{"formula": "alpha-Al₂O₃", "sg": "No. 167", "case": "vacancy–carbon defect pair (VO–CO), charge +1, spin 1/2, about C1 symmetry, nucleus: O with 4 Al at 1.81 to 2.06 Å, 2.55 Å from the atom with the most spin", "xc": "PBEsol on HSE06 geometries", "isotropic ¹⁷O hyperfine coupling a [MHz]": -14.6, "axial ¹⁷O hyperfine coupling b (A∥ = a + 2b) [MHz]": -4.83, "quadrupole coupling eQVzz/h of ¹⁷O [MHz]": 2.30, "net spin on the atom (in its Voronoi cell) [electrons]": 0.028}
{"formula": "α-quartz SiO₂", "case": "fluorine–fluorine defect pair (FO–FO), charge +1, spin 1/2, about C1 symmetry, nucleus: O with 2 Si at 1.59 to 1.63 Å, 1.59 Å from the atom with the most spin, the lower in isotropic coupling's size of 2 such", "xc": "PBEsol on HSE06 geometries", "remark": "this charge is never the stable one", "isotropic ¹⁷O hyperfine coupling a [MHz]": -37.6, "axial ¹⁷O hyperfine coupling b (A∥ = a + 2b) [MHz]": -7.91, "quadrupole coupling eQVzz/h of ¹⁷O [MHz]": -5.33, "net spin on the atom (in its Voronoi cell) [electrons]": 0.050}
{"formula": "monoclinic HfO₂", "case": "cobalt in an interstitial position (Coᵢ), charge 0, spin 1/2, about C1 symmetry, nucleus: O with 1 Co at 2.01 Å and 3 Hf at 2.12 to 2.16 Å, 2.01 Å from the atom with the most spin", "xc": "HSE06 hybrid DFT", "isotropic ¹⁷O hyperfine coupling a [MHz]": -15.3, "axial ¹⁷O hyperfine coupling b (A∥ = a + 2b) [MHz]": -4.47, "quadrupole coupling eQVzz/h of ¹⁷O [MHz]": -1.73, "field-gradient asymmetry η": 0.67, "net spin on the atom (in its Voronoi cell) [electrons]": 0.014, "net s spin on the atom (in its PAW sphere) [electrons]": 0.002}
{"formula": "B4 ZnO", "case": "ruthenium-on-zinc substitution (RuZn), charge +1, spin 5/2, about C3v symmetry, nucleus: O with 4 Zn at 1.95 to 1.97 Å, 4.98 Å from the atom with the most spin, mean of 9 alike", "xc": "HSE06 hybrid DFT", "isotropic ¹⁷O hyperfine coupling a [MHz]": -0.54, "axial ¹⁷O hyperfine coupling b (A∥ = a + 2b) [MHz]": -0.22, "quadrupole coupling eQVzz/h of ¹⁷O [MHz]": -0.21, "field-gradient asymmetry η": 0.13, "net spin on the atom (in its Voronoi cell) [electrons]": 0.004, "net p spin on the atom (in its PAW sphere) [electrons]": 0.003}
{"formula": "InGaZnO₄ (indium gallium zinc oxide)", "sg": "No. 10", "case": "silicon–nitrogen defect pair (SiGa–NO), Ga and Zn ordered in rows, charge +1, spin 1/2, on the O site with 2 Ga and 2 Zn at a mean 2.03 Å, about C1 symmetry, nucleus: O with 1 Ga at 1.85 Å and 2 Zn at 1.95 to 1.96 Å, 2.67 Å from the atom with the most spin", "xc": "DD-PBE0 on HSE06 geometries", "isotropic ¹⁷O hyperfine coupling a [MHz]": -30.6, "axial ¹⁷O hyperfine coupling b (A∥ = a + 2b) [MHz]": -10.8, "quadrupole coupling eQVzz/h of ¹⁷O [MHz]": 3.41, "net spin on the atom (in its Voronoi cell) [electrons]": 0.061}
{"formula": "HfZrO4", "sg": "Pc", "case": "Al on Hf's site, polar orthorhombic phase, Hf and Zr in alternate (001) planes, charge +1, spin 1, about C1 symmetry, nucleus: O with 1 Hf at 2.02 Å, 1 Zr at 2.12 Å and 1 O at 2.26 Å, 2.78 Å from the atom with the most spin", "xc": "HSE06 hybrid DFT", "remark": "a lower, rearranged state exists", "isotropic ¹⁷O hyperfine coupling a [MHz]": -21.8, "axial ¹⁷O hyperfine coupling b (A∥ = a + 2b) [MHz]": -48.4, "quadrupole coupling eQVzz/h of ¹⁷O [MHz]": -10.4, "field-gradient asymmetry η": 0.28, "net spin on the atom (in its Voronoi cell) [electrons]": 0.609, "net s spin on the atom (in its PAW sphere) [electrons]": 0.010}